First-principles data

compound; symmetry; theory; net spin moment [μ_B/atom]
KBeMnF6; #15; hybrid DFT (HSE06); 0.0
BaLa2Zn3Sn3; #194; DFT (r2SCAN); 0.1